Computed values

DFT-PBEsol gives the (100) surface of Al3PAs2 (I-4m2) (7.9 Å film) an electron affinity (EA) of 4.4 eV.
DFT-PBEsol predicts that In replacing Zr in zirconium vanadate (ZrV2O7) (Pa-3) (substituted fraction x = 1/4) has an energy of substitution of 7.9 eV.
vdW-DF-cx predicts that Sn substituting for V in CV2 (P-3m1) (1 in 18) (remark: doubtful: it includes the strain energy of another functional's geometry) has an energy of substitution of 3.3 eV.
DFT-HSE06 gives IrTi3 (Immm) a D(E) averaged from about 0.4 eV below to about 0.4 eV above E_F of 0.722 states/eV per atom.
DFT-r2SCAN predicts that Zn8SeTe7 (Pmm2) has a modulus of rigidity (Hill average) of 25.67 GPa, an E_Hill of 65.98 GPa, an isotropic Poisson ratio (VRH) of 0.285, a v_L (polycrystal) of 3.914 km/s, a transverse wave speed c_T in a polycrystalline solid of 2.145 km/s and a θ_D^el of 235.0 K.
HSE06+D3(BJ) predicts that a sheet of PtPdTe3Se (P3m1) (3 layers) has a calculated band gap of 0.0 eV.
GAM gives a neutral vacancy on the Mo sublattice (site 2 of 2) in Mo2TiSi2C5 (R3m) (40-site supercell, all Δμ = 0 relative to the elemental phases) (remark: doubtful: it includes the strain energy of another functional's geometry) an E_f of 1.5 eV.
PET-OMat-S (machine-learned potential) gives neutral antisite Sc on the Pd sublattice (site 3 of 4) in Ag2Pd9Sc (P4/mmm) (24-site supercell, all Δμ = 0 relative to the elemental phases) an E_f of -2.6 eV.
mBEEF gives the (110) surface of zinc-blende InP (F-43m) (6.2 Å film) a calculated band gap of 1.1 eV. When bulk InP (F-43m) is measured, the band gap is 1.3 eV (300 K).
DFT-r2SCAN predicts that Ba2Mg4In3Ga (P-4m2) has a length of lattice vector a of 4.881 Å and a length of lattice vector c of 12.23 Å.
DFT (LDA) predicts that Si replacing P in chalcopyrite cadmium germanium phosphide (substituted fraction x = 1/16) (remark: doubtful: the moment doesn't fit the electron count, so bands are partly filled on this k-mesh) has a calculated largest E_g near the Fermi energy of 0.426 eV and a calculated E_LUMO − E_HOMO of 0.000 eV. Experimentally, undoped CdGeP2 (I-42d) has a band gap of 1.8 eV (0 K).
HISS predicts that the (100) surface of AgZn2AlSe4 (I-42m) (14.4 Å film) has a calculated smallest direct gap of 2.402 eV.
DFT-PBEsol predicts that B replacing C (site 2 of 2) in MoTiC (R3m) (substituted fraction x = 1/8) has a D(E) averaged from about 0.4 eV below to about 0.4 eV above E_F of 0.751 states/eV per atom.
PET-OMat-S (machine-learned potential) predicts that Co2Fe3Si3 (Cmmm) has a bulk elastic modulus of 207 GPa.
DFT-HSE06 gives Zn4CdSe2Te3 (R3m) a formation energy per atom of -0.7 eV per atom.
OFR2 predicts that Be on a lattice site in nickel (Ni) (substituted fraction x = 1/27) has a D(E) averaged from about 0.4 eV below to about 0.4 eV above E_F of 1.326 states/eV per atom, a near-E_F spin polarization of -62.96 %, a total spin magnetic moment of the cell of 14.98 μB and a maximum local spin moment of 0.620 μB.